Computed values

| compound | symmetry | system | theory | result | measured |
|---|---|---|---|---|---|
| Mg₄CdSSe₄ | I-4m2, #119 | - | HSE | theoretical smallest direct gap 3.022 eV | - |
| ordered RuAl₀.₇₅In₂.₂₅ | P1, #1 | -1.2% biaxial strain in the (001) plane | HSE | theoretical smallest direct gap 0.902 eV | - |
| GaLiK₂F₆ | Fm-3m, #225 | - | LDA | theoretical smallest direct gap 6.390 eV | - |
| stannite copper cadmium germanium selenide | I-42m, #121 | +1.6% uniaxial strain along [100], other dimensions held | HSE12s | theoretical smallest direct gap 1.115 eV; energy relative to the unstrained cell 1.519 meV/atom; uniaxial stress, positive in tension 1.290 GPa | unstrained Cu2CdGeSe4 (α, stannite type, I-42m): band gap = 1.2 eV |
| HgBaKAs | F-43m, #216 | - | r²SCAN | theoretical smallest direct gap 1.337 eV | - |
| Ga₄HgP₄Se | R3m, #160 | +1.5% biaxial strain in the (0001) plane, other dimensions held | r2SCAN+D3(BJ) | theoretical smallest direct gap 1.174 eV | - |
| rock salt barium oxide | Fm-3m, #225 | +2.4% uniaxial strain along [001], other dimensions held | GGA-PBEsol | theoretical smallest direct gap 1.855 eV | unstrained BaO (NaCl type, Fm-3m): smallest direct gap = 3.98 eV (single crystal, 2 K, direct gap at X point) |
| Sc2GaAlN4 | P3m1 | - | LDA+SOC | theoretical smallest direct gap 2.981 eV | - |